DFT results

Formula  Theory  Remark  Result
isolated Co adatom on Cu(100) whose top layer contains Pb at a fraction of 1/4  RPBE  not checked against measurements; the adatom is metastable, as it's lower once it enters or rearranges the surface; the added element's arrangement is assumed  adatom migration barrier for hopping in the most favourable direction 0.498 eV; E_a for exchange with a surface atom 0.217 eV
isolated Mn atom adsorbed on graphene at +1.5% biaxial strain  r²SCAN+rVV10  this method missed its lab check on barriers  adatom migration barrier for hopping in the most favourable direction 0.127 eV
a single Co adatom on Ni(111) under 1.5% of biaxial tension  RPBE  not checked against measurements  adatom migration barrier for hopping in the most favourable direction 0.101 eV
lone Mo atom adsorbed on Ti(0001) with both in-plane lattice constants expanded by 3%  GGA-PBEsol  not checked against measurements; a lower route may have been missed; functionals disagree on its spin  adatom migration barrier for hopping in the most favourable direction 0.215 eV
adsorbed Sb monomer on Si(100)-(2×1) with one Cl at each end of every surface dimer  rev-vdW-DF2  the same calculation in r2SCAN+rVV10 missed its lab check on barriers; the adatom is metastable, as it's lower once it enters or rearranges the surface  adatom migration barrier for hopping in the most favourable direction 0.035 eV; activation energy for adatom hopping in the second easiest direction 0.046 eV
a single Al adatom on bare TaC(100)  RPBE  the same calculation in r2SCAN+rVV10 missed its lab check on barriers  adatom migration barrier for hopping in the most favourable direction 0.373 eV
a single Si adatom on monolayer 1T-SnS2  HSE06//r²SCAN+rVV10  the same calculation in r2SCAN+rVV10 missed its lab check on barriers; may depend on the cell and k-mesh  adatom migration barrier for hopping in the most favourable direction 0.345 eV
Pd adatom on bare InP(110)  r²SCAN+rVV10  this method missed its lab check on barriers; the adatom is metastable, as it's lower once it enters or rearranges the surface; it may sink or react before it hops; it lies within the top layers, so is no ordinary adatom  adatom migration barrier for hopping in the most favourable direction 0.178 eV; activation energy for adatom hopping in the second easiest direction 0.989 eV
a single Bi adatom on Al(110)  GGA-PBEsol  the same calculation in r2SCAN+rVV10 missed its lab check on barriers  adatom migration barrier for hopping in the most favourable direction 0.622 eV; activation energy for adatom hopping in the second easiest direction 0.781 eV; E_a for exchange with a surface atom 0.676 eV
a single Hf adatom on Pt(111)  RPBE  the same calculation in r2SCAN+rVV10 missed its lab check on barriers  adatom migration barrier for hopping in the most favourable direction 0.177 eV
lone Fe ad-atom on Zn(0001)  GGA-PBEsol  the same calculation in r2SCAN+rVV10 missed its lab check on barriers  adatom migration barrier for hopping in the most favourable direction 0.155 eV; E_a for exchange with a surface atom 0.608 eV
a single Ta adatom on bare ZrN(100)  rev-vdW-DF2  the same calculation in r2SCAN+rVV10 missed its lab check on barriers; the program warned about an electronic state  adatom migration barrier for hopping in the most favourable direction 1.180 eV
lone N ad-atom on Mo(100)  r²SCAN+rVV10  this method missed its lab check on barriers; probably depends on the cell's size; the slab's magnetism may be an artefact  adatom migration barrier for hopping in the most favourable direction 1.129 eV
B monomer on the bare TiN(111) surface with Ti termination  r²SCAN+rVV10  this method missed its lab check on barriers; the program warned about an electronic state; the slab's magnetism may be an artefact  adatom migration barrier for hopping in the most favourable direction 0.787 eV
lone Au atom adsorbed on Rh(111) with both in-plane lattice constants expanded by 1.5%  RPBE  not checked against measurements  adatom migration barrier for hopping in the most favourable direction 0.112 eV
isolated In adatom on a 1T-HfS2 monolayer  GGA-PBEsol  the same calculation in r2SCAN+rVV10 missed its lab check on barriers  adatom migration barrier for hopping in the most favourable direction 0.130 eV